Calculated properties

With r2SCAN+rVV10, we obtain for melt-quenched amorphous Hf0.91Si0.09O1.405N0.396 (remark: a learned potential made the glass) a harmonic heat capacity (100 K) of 0.115 J/(g K), a harmonic heat capacity (150 K) of 0.168 J/(g K), a harmonic heat capacity (200 K) of 0.211 J/(g K), a harmonic heat capacity (250 K) of 0.243 J/(g K), a harmonic heat capacity (300 K) of 0.268 J/(g K) and a harmonic heat capacity (400 K) of 0.300 J/(g K). Calculations on amorphous Ga19Si11Te51Se19 with r2SCAN+rVV10 (remark: a learned potential made the glass) yield a harmonic heat capacity (500 K) of 0.253 J/(g K) and a harmonic heat capacity (600 K) of 0.255 J/(g K). With r2SCAN+rVV10, we obtain for melt-quenched amorphous C58H42 (at.%, 2.461 g/cm3) (remark: a learned potential made the glass; the glass is under strong stress) a harmonic heat capacity (500 K) of 1.55 J/(g K) and a harmonic heat capacity (600 K) of 1.83 J/(g K). With r2SCAN+rVV10, we obtain for melt-quenched amorphous Ge50Te17Se24S9 (remark: a learned potential made the glass) a harmonic heat capacity (500 K) of 0.307 J/(g K) and a harmonic heat capacity (600 K) of 0.308 J/(g K).